First-principles data

ωB97M-V/SMD//B3LYP-D4 run on the first transition state in the aqueous cleavage of the Zr-N bond of Zr(OH)3-NHZr(OH)3 (a cluster model of the oxidised surface of a nitride of Zr) by HF with H3O⁺, 3 further explicit waters, etchant at 1 mol/L, its parts already together, a path on which the metal first binds the new group; at this point: Zr-F forms finished: Zr-N WBO (bond to leaving group) = 0.51, partial charge on the central Zr from IAO population analysis = 1.79 e, IAO atomic charge on the departing N atom = -0.95 e, Zr-F Wiberg bond order (forming bond) = 0.08
ωB97M-V/SMD//B3LYP-D4 run on second transition state in the aqueous cleavage of the Zr-N bond of Zr(OH)3-NH2 (a cluster model of the oxidised surface of a nitride of Zr) by F⁻, 3 further explicit waters, etchant at 1 mol/L, a path on which the metal first binds the new group; at this point: Zr-N breaks finished: Zr-N WBO (bond to leaving group) = 0.08, partial charge on the central Zr from IAO population analysis = 1.75 e, IAO atomic charge on the departing N atom = -0.85 e
ωB97M-V/SMD//B3LYP-D4 run on third transition state in the aqueous cleavage of the Zr-N bond of ZrF3-NHZr(OH)3 (a cluster model of the oxidised surface of a nitride of Zr) by H2O2 (keeping its O-O bond), 3 further explicit waters, etchant at 1 mol/L, a path on which the metal first binds the new group; at this point: Zr-O forms and Zr-N breaks finished: Zr-N WBO (bond to leaving group) = 0.05, partial charge on the central Zr from IAO population analysis = 1.89 e, IAO atomic charge on the departing N atom = -0.97 e